Simulation summary

* Mg3ScZr2 (C2/m, #12): DFT-HSE06 density of states within about 0.4 eV of the Fermi level 0.722 states/eV per atom
* ordered Ba0.75Ca0.25Te (P2/c, #13): PET-MAD-S 1.6 (machine-learned potential) formation energy -2.1 eV per atom
* Ru2IrO6(10-10) surface (P-3m1, #164), 11.9 Å thin film: DFT-PBEsol work function 5.6 eV
* Y3Fe2B2N3(100) surface (I4/mmm, #139), 3.4 Å thin film: DFT-PBEsol (remark: doubtful) spin polarisation near the Fermi level -24.57 %